compound; case; method; shortest bond length Zr-O [Å]; longest bond length Zr-O [Å]
OH-terminated m-ZrO2(-111) (4.5 bridging OH nm⁻²); "surface Zr atom (bonded to 6 O; 1.7 Å below the surface's top heavy atom; one of 3 alike)"; r2SCAN+rVV10; 1.98; 2.32